First-principles data

Q: What does PBEsol give for Li3Ga2AlS5O (Cm)?
A: The average bond length from O to its 6 closest atoms is 2.433 Å and the average bond length from S to its 6 closest atoms is 2.488 Å.